Calculated properties

compound; space group; method; energy of formation [eV/atom]
rhombohedral Mn3VSb2(PO4)6; R3; r2SCAN+U; -2.24